Calculations on GaAlTeS<sub>2</sub> (Cmc2<sub>1</sub>) with rVV10 (remark: doubtful: the cell and its end members may not have kept one structure) yield an enthalpy of mixing ΔH<sub>mix</sub> from the Cmc21 end members GaAlS<sub>3</sub> and GaAlTe<sub>3</sub> of 61.83 meV/atom.